First-principles data

Formula  Symmetry  Functional  Calculated band-gap energy [eV]  measured
cubic platinum diarsenide  Pa3̄, #205  HSE06 with spin-orbit coupling  0.64  band gap = 0.8 eV (thermal gap)
orthorhombic ZnCd₂Te₂Se  Cmc2₁, #36  DD-r2SCANH with spin-orbit coupling  1.80  -
orthorhombic LiGe₃P₃  Pmc2₁, #26  DFT-HSE06  1.48  -
Sc5In6  Immm  DFT-PBEsol  0.00  -